Calculated properties

Ni thermal ALD on the Ni(111) surface with Ni(acac)2 as the precursor and O$_{3}$ as the co-reactant, doses: 10 Pa for 2 s then 100 Pa for 10 s, with 5 s purges, acac: acetylacetonate / a mean-field microkinetic model on optB88-vdW//rev-vdW-DF2 (worse than guessing on published processes) (remark: this model missed its lab check; the growth of metal is probably false, as such processes give oxides; the model has no sink for the precursor's carbon, so any that stays limits growth; saturation is unsure, as dense layers rebuild the surface; self-limited growth) / net Ni growth per cycle (200 °C) 1.3 atoms/nm² / net Ni growth per cycle (300 °C) 1.9 atoms/nm² / net Ni growth per cycle (400 °C) 2.8 atoms/nm²
thermal atomic layer deposition of NiSi from Ni(EtCp)2 and SiH$_{3}$CH$_{3}$ (pulsed in that order) on NiSi(111) terminated by both Ni and Si, doses: 10 Pa for 2 s then 100 Pa for 10 s, with 5 s purges / a mean-field microkinetic model on RPBE//rev-vdW-DF2 (worse than guessing on published processes) (remark: this model missed its lab check; growth from the precursor alone may be false; the model has no sink for the precursor's carbon, so any that stays limits growth; no growth of NiSi; that may be false, as this functional puts deposition too far uphill) / net Ni growth per cycle (100 °C) 0.00 atoms/nm² / net Si growth per cycle (100 °C) 0.00 atoms/nm² / net Ni growth per cycle (200 °C) 0.00 atoms/nm² / net Si growth per cycle (200 °C) 0.00 atoms/nm² / net Ni growth per cycle (300 °C) 0.013 atoms/nm² / net Si growth per cycle (300 °C) 0.016 atoms/nm²
thermal ALD of Ni2Si on Ni-terminated δ-Ni2Si(100) (axes b < a < c) from Ni(PF3)4, then SiH3Cl, doses: 10 Pa for 2 s then 100 Pa for 10 s, with 5 s purges / a mean-field microkinetic model on r2SCAN+rVV10//rev-vdW-DF2 (worse than guessing on published processes) (remark: this model missed its lab check; growth from the precursor alone may be false; saturation is unsure, as dense layers rebuild the surface; unlimited, CVD-like growth from an endless supply of gas, off the film's composition; not yet steady) / net Ni growth per cycle (300 °C) 1.2 atoms/nm² / net Si growth per cycle (300 °C) 2.5 atoms/nm²
thermal ALD of NiSi2 on Si-terminated NiSi2(111) from Ni(EtCp)2, then SiHCl3, then H2, doses: 10 Pa for 2 s then 100 Pa for 10 s then 100 Pa for 10 s, with 5 s purges / a mean-field microkinetic model on RPBE//rev-vdW-DF2 (worse than guessing on published processes) (remark: this model missed its lab check; growth from the precursor alone may be false; the model has no sink for the precursor's carbon, so any that stays limits growth; saturation is unsure, as dense layers rebuild the surface; no growth of NiSi2; that may be false, as this functional puts deposition too far uphill) / net Ni growth per cycle (400 °C) 0.00 atoms/nm² / net Si growth per cycle (400 °C) 0.00 atoms/nm²